DFT results

K2AlAsS in Pbam, No. 55
functional: HSE06+D3
calculated energy band gap: 2.64 eV

(0 0 1) LiAlGeO4 surface in P4122, No. 91
functional: r²SCAN
remark: may be polar
surface energy per unit area: 1.67 J/m^2

(0 3 1) Ca3Au surface in Pnma, No. 62
functional: r²SCAN
surface energy per unit area: 0.53 J/m^2

TlBa3F9 in R-3m, No. 166
functional: r²SCAN
ΔE_f: -3.52 eV atom⁻¹

SrC2 in P3121, No. 152
functional: HSE06 with spin-orbit coupling where it matters, over all directions
CBM effective mass: 0.57 m₀

Rh2Pd6ZnIn7 in Fd-3m
functional: r2SCAN+rVV10
modulus of rigidity (G): 47 GPa
Young's modulus (Y): 129 GPa

(11-20) wurtzite AlN surface
functional: r2SCAN+rVV10
surface energy per unit area: 2.71 J/m^2

(0 1 0) NiScGa15Sn7O40 surface in Pm, No. 6, spin-unpolarized
functional: r²SCAN
remark: may be polar
surface energy per unit area: 1.16 J/m^2

NiV11O18 in P1, No. 1
functional: r²SCAN
modulus of rigidity (G): 74 GPa
Young's modulus (Y): 199 GPa

glaserite-type K3ScV2O8
functional: r²SCAN
modulus of rigidity (G): 34 GPa
Young's modulus (Y): 85 GPa

ZnIn2SnN4 in Pmn21, O on N's site
functional: a hydrogen-like model (on r2SCAN+rVV10's band mass)
remark: a hydrogen-like estimate
deepest defect level measured from the nearest band edge: 0.01 eV
donor transition level of the dopant below the conduction-band minimum: 0.01 eV

AgTeO3 in P21/m, No. 11
functional: r²SCAN
theoretical density: 6.81 g/cc
formation energy ΔE_cp relative to the most competing phases: -7 meV per atom
cohesive energy of the solid: 3.53 eV atom⁻¹

BiB3O6 in C2
functional: r2SCAN+rVV10
ΔE_f: -2.33 eV atom⁻¹

Li29MgZnO(CN2)15(NH2) in Cm, No. 8
functional: r²SCAN
bulk modulus K: 50 GPa

ScB3C3 in P-62m, No. 189
functional: r2SCANh
total magnetic moment per atom: 0.00 μ_B/atom

Ba2HfSnO6 in Fm-3m, No. 225
functional: r²SCAN
hole self-trapping energy: 0.28 eV
hole polaron level above the VBM: 1.02 eV